Calculated properties

crystal; space group; method; density of states within about 0.4 eV of the Fermi level [states/eV per atom]
NbW6CN6; P3m1; hybrid DFT (HSE06); 0.353